WC gives Fe6SiSn2 (space group P-62m) an average volume per atom of 13.5 A^3/atom. r2SCAN+D3(BJ)-ATM predicts that MgCd3Se4 (space group P-43m) has an average volume per atom of 27.8 A^3/atom. PET-OMAD-S (machine-learned potential) predicts that MoZr2Ge6 (space group C222) has an average volume per atom of 16.6 A^3/atom. r2SCAN+rVV10 gives MoZnN2 (space group P63/mmc) an average volume per atom of 9.7 A^3/atom. DFT-r2SCAN predicts that Sn2Ag3Ni3 (space group R-3m) has an average volume per atom of 16.0 A^3/atom. rVV10 predicts that In3Bi2SbS6 (space group Cm) has an average volume per atom of 27.6 A^3/atom. r2SCAN+D3(BJ) predicts that Mg4Se2I3Br (space group Cm) has an average volume per atom of 27.3 A^3/atom. DFT-r2SCAN predicts that Pd2NiTe6 (space group C2/m) has an average volume per atom of 26.8 A^3/atom.